When the monoclinic aluminum niobate (110) surface (thickness t = 10.7 Å) is calculated with rVV10 (remark: doubtful: it includes the strain energy of another functional's geometry), the surface energy is 1.03 J/m².